Task: estimate the r²SCAN+U result for Cu$_2$MgMn$_4$(PO$_4$)$_6$ (space group P1).
Answer: occupation n_3d per Cu atom 9.2, barycentre of the filled part of the Cu 3d band referenced to the valence band edge E$_v$ -3.74 eV, occupation n_3d per Mn atom 4.9, barycentre of the filled part of the Mn 3d band referenced to the valence band edge E$_v$ -3.59 eV, occupation n_3p per P atom 1.0 and barycentre of the filled part of the P 3p band referenced to the valence band edge E$_v$ -5.68 eV

Q: What does r²SCAN give for CaMnIrP$_2$ (space group I$\bar{4}$m2)?
A: The occupation n_3d per Mn atom is 5.8, the Mn 3d-band center vs. E$_F$ (occupied states) is -2.95 eV, the occupation n_5d per Ir atom is 8.2, the Ir 5d-band center vs. E$_F$ (occupied states) is -3.76 eV, the occupation n_3p per P atom is 3.9 and the P 3p-band center vs. E$_F$ (occupied states) is -5.23 eV.

Q: What does r²SCAN give for GaPO$_3$Se (space group P1)?
A: The occupation n_2p per O atom is 4.9, the barycentre of the filled part of the O 2p band referenced to the valence band edge E$_v$ is -4.12 eV, the occupation n_4p per Se atom is 4.4 and the barycentre of the filled part of the Se 4p band referenced to the valence band edge E$_v$ is -1.46 eV.

Task: estimate the r²SCAN+rVV10 result for C12H8F3N3O (space group P-1).
Answer: occupation n_2p per N atom 3.6, barycentre of the filled part of the N 2p band referenced to the valence band edge E$_v$ -4.45 eV, occupation n_2p per F atom 5.2 and barycentre of the filled part of the F 2p band referenced to the valence band edge E$_v$ -5.79 eV

Task: estimate the r²SCAN+rVV10 result for Au$_3$Sb$_2$Te$_2$ (space group P$\bar{1}$).
Answer: occupation n_5s per Te atom 1.9, Te 5s-band center vs. E$_F$ (occupied states) -11.55 eV, occupation n_5p per Te atom 4.3 and Te 5p-band center vs. E$_F$ (occupied states) -3.15 eV

Q: What does r²SCAN give for In2KRbO2 (space group No. 8)?
A: The occupation n_5p per In atom is 1.2, the barycentre of the filled part of the In 5p band referenced to the valence band edge E$_v$ is -2.38 eV, the occupation n_2p per O atom is 5.0 and the barycentre of the filled part of the O 2p band referenced to the valence band edge E$_v$ is -3.49 eV.

Q: What does r²SCAN give for LaMgCu$_2$Ga$_2$ (space group P$\bar{3}$m1)?
A: The occupation n_4s per Ga atom is 1.4, the Ga 4s-band center vs. E$_F$ (occupied states) is -6.37 eV, the occupation n_4p per Ga atom is 2.8 and the Ga 4p-band center vs. E$_F$ (occupied states) is -2.31 eV.

Q: What does r²SCAN give for TaMnRuSn (space group F$\bar{4}$3m)?
A: The occupation n_5s per Sn atom is 1.2, the barycentre of the filled part of the Sn 5s band referenced to the valence band edge E$_v$ is -9.40 eV, the occupation n_5p per Sn atom is 2.9 and the barycentre of the filled part of the Sn 5p band referenced to the valence band edge E$_v$ is -4.65 eV.

Task: estimate the r²SCAN+rVV10 result for Rb$_3$Sc$_3$TiS$_8$ (space group R$\bar{3}$m).
Answer: occupation n_4p per Rb atom 6.0, barycentre of the filled part of the Rb 4p band referenced to the valence band edge E$_v$ -10.71 eV, occupation n_3d per Sc atom 1.6, occupation n_3d per Ti atom 2.5, occupation n_3p per S atom 4.9 and barycentre of the filled part of the S 3p band referenced to the valence band edge E$_v$ -2.08 eV

Q: What does r²SCAN give for K$_3$Li$_2$Ba$_3$Al$_4$O$_2$(BO$_3$)$_6$F (space group P$\bar{6}$2c)?
A: The occupation n_3p per K atom is 6.0, the barycentre of the filled part of the K 3p band referenced to the valence band edge E$_v$ is -11.88 eV, the occupation n_5p per Ba atom is 5.9, the barycentre of the filled part of the Ba 5p band referenced to the valence band edge E$_v$ is -10.23 eV, the occupation n_3p per Al atom is 0.8 and the barycentre of the filled part of the Al 3p band referenced to the valence band edge E$_v$ is -3.84 eV.

Q: What does r²SCAN give for Sr$_2$BiSbO$_6$ (space group Pn$\bar{3}$)?
A: The occupation n_6s per Bi atom is 1.8, the barycentre of the filled part of the Bi 6s band referenced to the valence band edge E$_v$ is -8.09 eV, the occupation n_6p per Bi atom is 1.3, the barycentre of the filled part of the Bi 6p band referenced to the valence band edge E$_v$ is -4.65 eV, the occupation n_5s per Sb atom is 0.7 and the barycentre of the filled part of the Sb 5s band referenced to the valence band edge E$_v$ is -8.44 eV.

Q: What does r²SCAN give for Sr$_5$Ni$_4$Zn (space group C2/m)?
A: The occupation n_3d per Ni atom is 9.1, the Ni 3d-band center vs. E$_F$ (occupied states) is -1.52 eV, the occupation n_3d per Zn atom is 10 and the Zn 3d-band center vs. E$_F$ (occupied states) is -7.28 eV.

Q: What does r²SCAN+rVV10 give for BaPt2SnBi (space group P21/m)?
A: The occupation n_5p per Ba atom is 6.0, the Ba 5p-band center vs. E$_F$ (occupied states) is -13.65 eV, the occupation n_5d per Pt atom is 9.2, the Pt 5d-band center vs. E$_F$ (occupied states) is -3.25 eV, the occupation n_5s per Sn atom is 1.5 and the Sn 5s-band center vs. E$_F$ (occupied states) is -7.80 eV.

Q: What does r²SCAN+rVV10 give for C$_{16}$H$_{12}$BrNO (space group P$\bar{1}$)?
A: The occupation n_2p per N atom is 3.7, the barycentre of the filled part of the N 2p band referenced to the valence band edge E$_v$ is -6.38 eV, the occupation n_4p per Br atom is 5.0 and the barycentre of the filled part of the Br 4p band referenced to the valence band edge E$_v$ is -2.84 eV.

Task: estimate the r²SCAN+U result for CsBa$_2$PuO$_5$ (space group Immm).
Answer: occupation n_5p per Cs atom 5.9, barycentre of the filled part of the Cs 5p band referenced to the valence band edge E$_v$ -7.83 eV, occupation n_5p per Ba atom 5.9, barycentre of the filled part of the Ba 5p band referenced to the valence band edge E$_v$ -11.15 eV, occupation n_6d per Pu atom 1.7 and barycentre of the filled part of the Pu 6d band referenced to the valence band edge E$_v$ -2.81 eV

Task: estimate the r²SCAN+rVV10 result for Tl$_2$CeAs$_2$O$_6$ (space group C2/m).
Answer: occupation n_2p per O atom 4.8 and barycentre of the filled part of the O 2p band referenced to the valence band edge E$_v$ -3.31 eV

Q: What does r²SCAN give for Cr$_2$RhPt (space group I$\bar{4}$m2)?
A: The occupation n_3d per Cr atom is 4.9, the Cr 3d-band center vs. E$_F$ (occupied states) is -1.91 eV, the occupation n_4d per Rh atom is 8.3, the Rh 4d-band center vs. E$_F$ (occupied states) is -2.70 eV, the occupation n_5d per Pt atom is 8.9 and the Pt 5d-band center vs. E$_F$ (occupied states) is -3.85 eV.

Q: What does r²SCAN give for SnSbF$_6$ (space group Fm$\bar{3}$m)?
A: The occupation n_5s per Sn atom is 1.2, the Sn 5s-band center vs. E$_F$ (occupied states) is -4.90 eV, the occupation n_5p per Sn atom is 0.7, the Sn 5p-band center vs. E$_F$ (occupied states) is -6.99 eV, the occupation n_5s per Sb atom is 1.8 and the Sb 5s-band center vs. E$_F$ (occupied states) is -7.45 eV.

Task: estimate the r²SCAN result for ScRu4Ge3 (space group I4/mmm).
Answer: occupation n_4p per Ge atom 2.6 and Ge 4p-band center vs. E$_F$ (occupied states) -4.51 eV

Q: What does r²SCAN give for GaHfTe (space group P4/nmm)?
A: The occupation n_4s per Ga atom is 1.1, the Ga 4s-band center vs. E$_F$ (occupied states) is -6.03 eV, the occupation n_4p per Ga atom is 2.2, the Ga 4p-band center vs. E$_F$ (occupied states) is -2.66 eV, the occupation n_5d per Hf atom is 3.1 and the Hf 5d-band center vs. E$_F$ (occupied states) is -2.46 eV.

Task: estimate the r²SCAN result for La2NiIrGe4 (space group Amm2).
Answer: occupation n_5d per Ir atom 8.1, Ir 5d-band center vs. E$_F$ (occupied states) -2.98 eV, occupation n_4s per Ge atom 1.4, Ge 4s-band center vs. E$_F$ (occupied states) -8.86 eV, occupation n_4p per Ge atom 2.8 and Ge 4p-band center vs. E$_F$ (occupied states) -3.16 eV

Q: What does r²SCAN give for Hf$_3$Ta$_3$N (space group Fd$\bar{3}$m)?
A: The occupation n_5d per Hf atom is 2.8, the Hf 5d-band center vs. E$_F$ (occupied states) is -1.92 eV, the occupation n_5d per Ta atom is 4.1, the Ta 5d-band center vs. E$_F$ (occupied states) is -1.66 eV, the occupation n_2p per N atom is 4.1 and the N 2p-band center vs. E$_F$ (occupied states) is -4.40 eV.

Q: What does r²SCAN give for YScPt$_2$ (space group Amm2)?
A: The occupation n_4d per Y atom is 2.1, the Y 4d-band center vs. E$_F$ (occupied states) is -2.92 eV, the occupation n_3d per Sc atom is 1.7, the Sc 3d-band center vs. E$_F$ (occupied states) is -2.38 eV, the occupation n_5d per Pt atom is 9.0 and the Pt 5d-band center vs. E$_F$ (occupied states) is -3.48 eV.

Task: estimate the r²SCAN+rVV10 result for MnTi$_5$Te$_{10}$ (space group P$\bar{1}$).
Answer: occupation n_3d per Mn atom 5.5, Mn 3d-band center vs. E$_F$ (occupied states) -3.58 eV, occupation n_3d per Ti atom 2.8, Ti 3d-band center vs. E$_F$ (occupied states) -2.33 eV, occupation n_5s per Te atom 1.8 and Te 5s-band center vs. E$_F$ (occupied states) -11.46 eV